[r²SCAN] hexagonal HfZr3C2 (P63/mmc): D_calc = 7.87 g cm⁻³, energy above the convex hull of competing phases = 44 meV atom⁻¹, cohesive energy (E_coh) = 7.15 eV per atom, DOS at the Fermi level = 0.46 per eV per atom
[r²SCAN] tetragonal Ta4Si3 (P4/mbm): D_calc = 12.37 g cm⁻³, energy above the convex hull of competing phases = 121 meV atom⁻¹, cohesive energy (E_coh) = 7.06 eV per atom, DOS at the Fermi level = 0.36 per eV per atom
[r2SCAN+rVV10] Ca2RuO5 (P21/c): D_calc = 4.39 g cm⁻³, energy above the convex hull of competing phases = 37 meV atom⁻¹, cohesive energy (E_coh) = 5.40 eV per atom
[r2SCAN+U] orthorhombic CuPdO2 (Pmmm): D_calc = 7.16 g cm⁻³, energy above the convex hull of competing phases = 60 meV atom⁻¹, DOS at the Fermi level = 0.14 per eV per atom
[r²SCAN] orthorhombic yttrium metaborate (Ibam): D_calc = 3.69 g cm⁻³, energy above the convex hull of competing phases = 0 meV atom⁻¹, cohesive energy (E_coh) = 6.94 eV per atom
[r2SCAN+rVV10] triclinic FeTa2S6 (P-1), no spin: D_calc = 5.92 g cm⁻³, cohesive energy (E_coh) = 5.41 eV per atom
[r²SCAN] triclinic BaAl2O3(TeO3) (P-1): D_calc = 4.20 g cm⁻³, energy above the convex hull of competing phases = 108 meV atom⁻¹, cohesive energy (E_coh) = 5.45 eV per atom
[r²SCAN] tetragonal Ba4MnFeNbSbO12 (P42mc): D_calc = 6.60 g cm⁻³, energy above the convex hull of competing phases = 17 meV atom⁻¹, cohesive energy (E_coh) = 5.60 eV per atom
[r²SCAN] MoRh8 (I4/mmm): D_calc = 12.23 g cm⁻³, energy above the convex hull of competing phases = -18 meV atom⁻¹, cohesive energy (E_coh) = 5.60 eV per atom, DOS at the Fermi level = 0.99 per eV per atom
[r²SCAN] La2YRhO6 (Pc): D_calc = 6.79 g cm⁻³, energy above the convex hull of competing phases = 29 meV atom⁻¹, cohesive energy (E_coh) = 6.50 eV per atom
[r²SCAN] triclinic SrV2O4Se2 (P1): D_calc = 4.44 g cm⁻³, energy above the convex hull of competing phases = 137 meV atom⁻¹, cohesive energy (E_coh) = 5.23 eV per atom, DOS at the Fermi level = 0.28 per eV per atom
[r2SCAN+U] monoclinic TiV2O5 (C2/c): D_calc = 4.54 g cm⁻³; vs experimental value: density 4.536 g/cm³ (berdesinskiite, from X-ray cell)
[r²SCAN] rhombohedral Y2ReFe3 (R-3m): D_calc = 8.63 g cm⁻³, energy above the convex hull of competing phases = 59 meV atom⁻¹, cohesive energy (E_coh) = 4.97 eV per atom, DOS at the Fermi level = 0.47 per eV per atom
[r²SCAN] Sr2CuNiCoFeN4 (P21/m): D_calc = 5.08 g cm⁻³, energy above the convex hull of competing phases = 131 meV atom⁻¹, cohesive energy (E_coh) = 4.38 eV per atom
[r2SCAN+rVV10] hexagonal Bi2CrS4 (P63/mmc): D_calc = 6.02 g cm⁻³, energy above the convex hull of competing phases = 167 meV atom⁻¹, cohesive energy (E_coh) = 3.51 eV per atom, DOS at the Fermi level = 0.23 per eV per atom
[r²SCAN] monoclinic Nb5N4 (Cm): D_calc = 7.82 g cm⁻³, energy above the convex hull of competing phases = 154 meV atom⁻¹, cohesive energy (E_coh) = 6.79 eV per atom, DOS at the Fermi level = 0.29 per eV per atom
[r²SCAN] rhombohedral HfFeZn2 (R3m): D_calc = 10.03 g cm⁻³, energy above the convex hull of competing phases = 48 meV atom⁻¹, cohesive energy (E_coh) = 3.67 eV per atom, DOS at the Fermi level = 0.42 per eV per atom
[r²SCAN] orthorhombic FeCo2RhPd2 (Amm2): D_calc = 10.23 g cm⁻³, energy above the convex hull of competing phases = 68 meV atom⁻¹, cohesive energy (E_coh) = 4.67 eV per atom, DOS at the Fermi level = 0.73 per eV per atom
[r²SCAN] La5Ni2As (P21/c): D_calc = 6.73 g cm⁻³, energy above the convex hull of competing phases = 43 meV atom⁻¹, cohesive energy (E_coh) = 4.55 eV per atom, DOS at the Fermi level = 0.82 per eV per atom
[r²SCAN] hexagonal ZrMoN2 (P63/mmc): D_calc = 8.20 g cm⁻³, cohesive energy (E_coh) = 6.16 eV per atom, DOS at the Fermi level = 0.263 per eV per atom
[r2SCAN+rVV10] orthorhombic Fe2SBr2 (Pnma): D_calc = 4.11 g cm⁻³, energy above the convex hull of competing phases = 19 meV atom⁻¹, cohesive energy (E_coh) = 3.79 eV per atom
[r2SCAN+rVV10] triclinic MgGeS3 (P-1), no spin: D_calc = 2.90 g cm⁻³, cohesive energy (E_coh) = 3.90 eV per atom
[r2SCAN+rVV10] orthorhombic TiSn3Sb5 (Pma2): D_calc = 7.00 g cm⁻³, energy above the convex hull of competing phases = 59 meV atom⁻¹, cohesive energy (E_coh) = 3.36 eV per atom, DOS at the Fermi level = 0.34 per eV per atom
[r2SCAN+U+rVV10] monoclinic YCoTiI7 (C2/m): D_calc = 4.93 g cm⁻³, energy above the convex hull of competing phases = 46 meV atom⁻¹
[rev-vdW-DF2] cubic Si4CF12 (I23): D_calc = 2.21 g cm⁻³
[r2SCAN+rVV10] monoclinic RuWO6 (P2/m): D_calc = 6.61 g cm⁻³, energy above the convex hull of competing phases = 153 meV atom⁻¹, cohesive energy (E_coh) = 5.51 eV per atom, DOS at the Fermi level = 0.29 per eV per atom
[r2SCAN+U+rVV10] orthorhombic MnRhO2(SeO3) (Pna21): D_calc = 6.11 g cm⁻³, energy above the convex hull of competing phases = 105 meV atom⁻¹
[r2SCAN+rVV10] triclinic GaNbMoO7 (P-1): D_calc = 5.54 g cm⁻³, energy above the convex hull of competing phases = 26 meV atom⁻¹, cohesive energy (E_coh) = 5.96 eV per atom
[r²SCAN] monoclinic Ca4TiO5 (C2/m): D_calc = 3.45 g cm⁻³, energy above the convex hull of competing phases = 51 meV atom⁻¹, cohesive energy (E_coh) = 5.81 eV per atom, DOS at the Fermi level = 0.09 per eV per atom
[r²SCAN] wurtzite lithium chloride: D_calc = 1.72 g cm⁻³, energy above the convex hull of competing phases = -2016 meV atom⁻¹, cohesive energy (E_coh) = 3.51 eV per atom; vs experimental value: LiCl (Fm-3m): density 2.07 g/cm³ (theoretical density), cohesive energy 689.66 kJ/mol, or 3.5739 eV per atom (standard enthalpy of atomisation at 298 K)
[r²SCAN] tetragonal Nb3C (I4/mmm): D_calc = 7.88 g cm⁻³, energy above the convex hull of competing phases = 193 meV atom⁻¹, cohesive energy (E_coh) = 6.98 eV per atom, DOS at the Fermi level = 0.75 per eV per atom
[r2SCAN+U+rVV10] orthorhombic KFeBr3 (Pnma): D_calc = 4.08 g cm⁻³, energy above the convex hull of competing phases = -22 meV atom⁻¹